crystal	case	functional	remark	change in adsorption energy from the clean surface (positive if weaker) [eV]
CH3OH adsorbed on Mo(110) precovered with 2.9 (CH3)3CN per nm²	1.75 nm² cell	RPBE//rev-vdW-DF2	the same calculation in rev-vdW-DF2 missed its lab check on clean surfaces; the clean surface's cell may differ in width	0.75
CHOH adsorbate on Ru(0001) predosed with 1.3 dmbd per square nanometre	1.59 nm² cell, dmbd: 2,3-dimethylbutadiene	optB88-vdW//rev-vdW-DF2	the same calculation in rev-vdW-DF2 missed its lab check on clean surfaces; an adsorbed state may be short-lived; the clean surface's cell may differ in width	0.06